First-principles data

We ran r2SCAN-D4/SMD//B3LYP-D4 on the aqueous cleavage of the Si-N bond of Si(NH2)3-N(CH3)SiH3 (a cluster model of SiCN) by acid hydrolysis with H3O⁺ (3 further explicit waters, etchant at 1 mol/L, an alternative to the lowest path found, associative path) (remark: this method missed its lab check; ωB97M-V's Si-N barriers are far below those from measured etch rates) and found that its Δ‡G at 25 °C (greatest increase from the reactants or any preceding local minimum) is 57.2 kJ mol⁻¹.
When the breaking of the Si-O bond in a cluster model of SiO2, Si(OSiH3)(OH)F-OSiH3, on reaction with HF2⁻ in the aqueous phase (associative attack at 1 molar etchant, with 3 more water molecules included explicitly) is calculated with ωB97M-V/SMD//B3LYP-D4 (remark: this method missed its lab check), the Δ‡G at 25 °C (greatest increase from the reactants or any preceding local minimum) is 42.1 kJ mol⁻¹, the log10(k_Eyring/s⁻¹) per bond at 25 °C with 1 mol/L etchant is 5.4 and the log10 of the dilute-limit bimolecular TST rate constant per bond in M⁻¹ s⁻¹ at 25 °C is 5.4.